optB88-vdW//r2SCAN+rVV10 run on amorphous Si3N4, surface groups: 4.3 NH2/nm² + 4.3 NH/nm², reaction N-H* + MoCl5 → N-MoCl4* + HCl at a full inhibitor layer of benzenethiol (bound by PhSH + NH2* → C6H5S* + NH3; 3.4 per nm²), less one molecule per cell,, supercell area of 1.16 nm² (remark: not checked against measurements; its edge-sharing tetrahedra may be unusually reactive; one patch of a glass that a learned potential made; the slab has a lower form) finished: ΔE, separated reactants → separated products = -1.12 eV
RPBE//rev-vdW-DF2 run on the reaction OSiO* → SiO* + O* on Mo(110) (remark: not checked against measurements) finished: reaction energy with each species adsorbed separately = -0.72 eV
optB88-vdW//r2SCAN+rVV10 run on pristine Cu(111), reaction [C2H3O2]* + HfCl4 → Cl* + [C2H3O2]HfCl3* at a full inhibitor layer of acetic acid (bound by AcOH → C2H3O2* + ½ H2; 6.7 per nm²), less one molecule per cell,, supercell area of 1.48 nm² (remark: not checked against measurements) finished: reaction energy with the products still adsorbed, referenced to the separated reactants = -1.72 eV
optB88-vdW//rev-vdW-DF2 run on reaction NH* → H* + N* on Ni/Si-terminated NiSi(010) (axes b < a < c) (remark: not checked against measurements) finished: reaction energy with each species adsorbed separately = 0.13 eV
rev-vdW-DF2 run on RuSi(110) (CsCl type, Ru/Si-terminated): cyclo[CH(CH2CH3)CH2CH2CH2CH2]* → cyclo[C(CH2CH3)CH2CH2CH2CH2]* + H* (remark: not checked against measurements) finished: reaction energy with each species adsorbed separately = 0.73 eV
RPBE//r2SCAN+rVV10 run on pristine Rh(111), reaction BuSH → C4H9S* + H* (by C-H scission; BuSH = butanethiol), supercell area of 0.99 nm² (remark: not checked against measurements; its electronic state is in doubt; r2SCAN+rVV10's magnetism here may be an artefact) finished: reaction energy from the separated reactants to the adsorbed products, with the surface annealed = 0.18 eV
RPBE//rev-vdW-DF2 run on surface reaction CoO(ads) → Co(ads) + O(ads) on Co(0001) (remark: this method puts whole depositions too far uphill) finished: reaction energy with each species adsorbed separately = -0.27 eV
rev-vdW-DF2 run on the reaction Al(Me-amd)(CH3)2* → Al(Me-amd)(CH3)* + CH3* on Al-terminated θ-CuAl2(001), Me-amd: N,N'-dimethylacetamidinate (remark: this method puts whole depositions too far uphill) finished: reaction energy with each species adsorbed separately = -0.12 eV
RPBE//rev-vdW-DF2 run on the reaction CH3C(O)NCH2* + O* → CH3C(O)NCH* + OH* on Ir(111) (remark: not checked against measurements) finished: reaction energy with each species adsorbed separately = 0.45 eV
rev-vdW-DF2 run on surface reaction cyclo[C(CHCH)CH(O)CHCHCHCH](ads) → cyclo[C(CHC)CH(O)CHCHCHCH](ads) + H(ads) on Ru(10-15) (remark: not checked against measurements) finished: reaction energy with each species adsorbed separately = -0.80 eV
rev-vdW-DF2 on r2SCAN+rVV10 geometries run on a-SiCN:H with 39 at.% H (modeled as Si36N22C28H54), reaction Si-CH3 + H2O → Si-OH + CH4 of one molecule with one Si-CH3 bond, single site chosen for a low-energy transition state: bond length 1.87 Å, Si under attack with 2 N and 2 C neighbors, departing C with 3 H and 1 Si neighbors and angles to the bond of 109°, 110° and 114° (remark: the same calculation in r2SCAN+rVV10 missed its lab check on reaction energies; the glass is a bond-switching model) finished: reaction energy ΔE (from the isolated molecule and bare glass, byproduct released as gas, negative if favorable) = -1.38 eV
rev-vdW-DF2 run on reaction cyclo[C(CH2CH3)CH2CH2CHCH]* → EtCpH* + H* on Al-terminated RuAl(100), EtCpH: 1-ethylcyclopentadiene (remark: not checked against measurements) finished: reaction energy with each species adsorbed separately = 0.18 eV